Calculated properties

Ti2Al in P-62m, neutral Ti-on-Al antisite, 36-atom cell by GGA-PBEsol → N(E) within ~0.4 eV of E$_{F}$ 0.878 states/eV per atom